DFT results

the reaction Mo(PF3)3* → Mo(PF3)2* + PF3* on Si-terminated tetragonal MoSi2(112) by rev-vdW-DF2 => Mo-P distance in the transition state (breaking bond) 3.10 Å, magnitude of the transition state's imaginary frequency (rigid slab) 125 cm-1, net Bader charge on the adsorbate in the transition state -0.12 e, zero-point correction to the forward barrier -0.05 eV
Mo(PF₂)₂(PF₃)₃(a) → Mo(PF₂)(PF₃)₃(a) + PF₂(a) on the molybdenum (110) surface by rev-vdW-DF2 (remark: the path may not begin at the reactant's pose) => Mo-P distance in the transition state (breaking bond) 2.88 Å, magnitude of the transition state's imaginary frequency (rigid slab) 165 cm-1, net Bader charge on the adsorbate in the transition state -1.85 e, zero-point correction to the forward barrier -0.03 eV